DFT results

crystal  case  theory  remark  result
amorphous Si3N4 with 4.3 NH2 and 4.3 NH per nm²  reaction Mo(CO)6 → Mo(CO)5* + CO at a full inhibitor layer of butanoic acid (bound by nPrCOOH + NH2* → C4H7O2* + NH3; 4.3 per nm²), 1.16 nm² cell, gas at 10 Pa  transition-state theory on HSE06-D3(BJ)//r2SCAN+rVV10  not checked against measurements; its edge-sharing tetrahedra may be unusually reactive; one patch of a glass that a learned potential made; the slab has a lower form; with estimated vibrations  log₁₀ of the net reaction rate per surface site (s⁻¹) at 150 °C, side reactions ignored -24.9; log₁₀ of the net reaction rate per surface site (s⁻¹) at 250 °C, side reactions ignored -20.2; log₁₀ of the net reaction rate per surface site (s⁻¹) at 350 °C, side reactions ignored -17.0
a-SiO₂ slab with 4.1 surface OH per nm²  reaction O-[C5H15N2Si]* + MoCl5 → O-MoCl4* + [C5H15N2Si]Cl at a full inhibitor layer of tris(dimethylamino)(methyl)silane (bound by SiMe(NMe2)3 + H* → SiC5H15N2* + C2H7N; 1.4 per nm²), less one molecule per cell,, 1.45 nm² slab cell, gas phase at 10 Pa  transition-state theory on HSE06-D3(BJ)//r2SCAN+rVV10  not checked against measurements; one patch of a glass that a learned potential made; the slab has a lower form; with estimated vibrations  log₁₀ of the net reaction rate per surface site (s⁻¹) at 250 °C, side reactions ignored -19.9; log₁₀ of the net reaction rate per surface site (s⁻¹) at 400 °C, side reactions ignored -15.7; log₁₀ of the net reaction rate per surface site (s⁻¹) at 550 °C, side reactions ignored -13.1
pristine W(110)  reaction WCl5 → WCl4* + Cl* at a full inhibitor layer of acetylacetone (enol) (bound by Hacac → C5H7O2* + ½ H2; 2.7 per nm²), 1.48 nm² slab cell, gas phase at 10 Pa  transition-state theory on r2SCAN+rVV10  not checked against measurements; from a constrained structure, not a true saddle; the adsorbed precursor is ionized, so this holds only at about one per cell; the product can fall back, so it assumes a further step that takes 1 s; the top may be a constrained point on the way into the layer; with estimated vibrations  log₁₀ of the net reaction rate per surface site (s⁻¹) at 250 °C, side reactions ignored -7.7; log₁₀ of the net reaction rate per surface site (s⁻¹) at 400 °C, side reactions ignored -9.1; log₁₀ of the net reaction rate per surface site (s⁻¹) at 550 °C, side reactions ignored -9.9
pristine Ru(0001)  reaction HfI4 → HfI3* + I*, 1.01 nm² slab cell, gas phase at 10 Pa  transition-state theory on rev-vdW-DF2//r2SCAN+rVV10  this method missed its lab check on sticking probabilities; other bonds change too; the product can fall back, so it assumes a further step that takes 1 s  log₁₀ of the net reaction rate per surface site (s⁻¹) at 150 °C, side reactions ignored 0.4; log₁₀ of the net reaction rate per surface site (s⁻¹) at 250 °C, side reactions ignored 0.2; log₁₀ of the net reaction rate per surface site (s⁻¹) at 350 °C, side reactions ignored 0.1; log₁₀ of the net reaction rate per surface site (s⁻¹) at 450 °C, side reactions ignored 0.1